zinc aluminum selenide [Fd-3m] / r2SCAN / modulus of rigidity: 39 GPa / Young modulus: 100 GPa
CaMgPCl (21-30) surface [P6₃mc] / r2SCAN / surface formation energy: 0.70 J/m2
neodymium iridate [P2₁] / r2SCAN (remark: 4f moments left out; the magnetic order is undecided) / net spin moment: 0.18 Bohr magnetons per atom
Fe₂Si₄O₁₁ [P-1] / r²SCAN+U+rVV10 / incompressibility: 67 GPa
ScGa₃N₄ [Cm] / DD-r²SCANH with spin-orbit coupling / calculated E_g: 3.80 eV
Ra₃(AsO₄)₂ (11-20) surface [P-3] / r2SCAN / adsorption energy (E_ads) of H₂O: -1.23 eV
Ir₃O₇ [P2₁/c] / r2SCAN / incompressibility: 206 GPa
Cu4ScIn3Si4S16 [P-4] / r2SCAN / net spin moment: 0.00 Bohr magnetons per atom
orthorhombic magnesium germanium nitride / r2SCAN / modulus of rigidity: 92 GPa / Young modulus: 232 GPa
Sn₇Ge₉O₂₄ [R3] / DD-r²SCANH with spin-orbit coupling / lowest direct band-to-band transition energy minus band gap in DD-r2SCANH: 0.45 eV
Sr₄Ag₇Se₈ (02-21) surface [P3m1], slab: large / r2SCAN / energy of adsorption of COOH (r²SCAN meta-GGA): -1.15 eV / energy of adsorption of HCOO (r²SCAN meta-GGA): -1.05 eV / r2SCAN adsorption energy difference (COOH minus HCOO): -0.1 eV
LiIn₂GaSb₂Te₂ [P-4m2] / G0W0 with spin-orbit coupling / calculated E_g: 0.87 eV
Y2(CN2)3 [R-3c] / a calculation of effective masses (r²SCAN on HSE06's structure, without spin-orbit coupling) / electron DOS mass: 5.02 m0 / hole density-of-states effective mass: 12.84 m0 / mean hole effective mass m_h*: 2.99 m0 / smallest splitting between the lowest and next conduction bands near the conduction band minimum: 0.00 eV / minimum directional electron effective mass: 1.06 m0 / electron effective mass in the heaviest direction: 2.33 m0
yttrium oxide carbodiimide [P-3m1] / DD-r²SCANH with spin-orbit coupling / calculated E_g: 6.18 eV
ZrMnFe [Imma] / r2SCAN / net spin moment: 1.20 Bohr magnetons per atom
Ca₃AgCdAs₂Te₂ [R3m] / r2SCAN / calculated E_g: 0.00 eV
Ru₃Zn₂Si [P-3m1] / r2SCAN / modulus of rigidity: 99 GPa / Young modulus: 260 GPa
AgCu2PtO4 [Pnnm] / r2SCAN / largest atom-resolved magnetic moment: 0.54 μ_B / magnetic polarization J: 0.00 T / absolute value of the spin polarization at E_F: 0.00 % / energetic preference for ferromagnetism over the lowest-lying alternative ordering: -39 meV per magnetic atom
BiTi₆S₁₃Cl [P1] / HSE06+D3 / density: 3.90 g cm⁻³ / formation energy with respect to competing phases: 59 meV/atom
Na₂CaBr₄ [I4/mmm] / r²SCAN+rVV10 / mean atomic volume: 28.9 A^3/atom
In₂AsSe [P-3m1] / r²SCAN+rVV10 / density: 5.47 g cm⁻³ / formation energy with respect to competing phases: 41 meV/atom / cohesive energy (E_coh): 3.23 eV per atom
Ti9Ge2N8 [P63/mmc] / r2SCAN / incompressibility: 241 GPa
In19As14Te7 [P31m] / r²SCAN+rVV10 / DOS at the Fermi level: 0.126 per eV per atom
Sc₂Fe₂RuAl (130) surface [Cmcm] / r2SCAN / surface formation energy: 2.02 J/m2